Simulation summary

Calculations on cubic perovskite CaTiO3 with DFT (PBE) yield a hole mass (harmonic mean over directions) of 1.161 m_e.
With GFN1-xTB (tight binding), we obtain for SnSi6C7 (No. 160) (-2% biaxial strain in the (11-20) plane) a hole mass (harmonic mean over directions) of 2.906 m_e.
With WC, we obtain for BaSnGe3O9 (No. 188) a hole mass (harmonic mean over directions) of 4.044 m_e.
With DFT-LDA, we obtain for ZrGeSi4N8 (R3m) a hole mass (harmonic mean over directions) of 0.803 m_e.
With DFT (PBE), we obtain for PbCaHf2O6 (No. 123) (remark: doubtful) a hole mass (harmonic mean over directions) of 0.531 m_e.
With DFT (PBE), we obtain for HgPbSSe (P3m1) (remark: doubtful: the gap is so narrow that the bands may be inverted) a hole mass (harmonic mean over directions) of 0.744 m_e.
With GLLB-SC, we obtain for HfGeTi2O8 (No. 25) (remark: doubtful) a hole mass (harmonic mean over directions) of 2.666 m_e.
With DFT (PBEsol), we obtain for ZrHfO4 (P4/mmm) a hole mass (harmonic mean over directions) of 0.776 m_e.
Calculations on LuYAl2O6 (No. 123) with DFT (PBEsol) yield a hole mass (harmonic mean over directions) of 0.723 m_e.
With DFT (PBE), we obtain for Ga2AlN3 (No. 186) a hole mass (harmonic mean over directions) of 0.558 m_e.
With MS2, we obtain for SrSnO3 (No. 148) (on the lattice of CdSnO3) a hole mass (harmonic mean over directions) of 2.156 m_e.
With DFT (PBEsol), we obtain for Al2AsSb (P-4m2) a hole mass (harmonic mean over directions) of 0.188 m_e, a shear modulus (Hill average) of 33.38 GPa, a Young's modulus (Hill average) of 84.89 GPa, an elastic constant C11 of 113.1 GPa and an elastic constant C12 of 26.36 GPa.
With DFT (PBEsol), we obtain for Sc2TaNbO8 (No. 3) (remark: doubtful) a hole mass (harmonic mean over directions) of 2.696 m_e.
With DFT (PBEsol), we obtain for K2SnCl6 (No. 14) (remark: doubtful) a hole mass (harmonic mean over directions) of 2.753 m_e.
With DFT (PBE), we obtain for SnWO5 (No. 6) (+2.25% biaxial strain in the (010) plane, other dimensions held) (remark: doubtful) a hole mass (harmonic mean over directions) of 2.089 m_e.
With DFT (PBEsol), we obtain for ordered Mg0.5Cd0.5S (No. 160) a hole mass (harmonic mean over directions) of 0.445 m_e.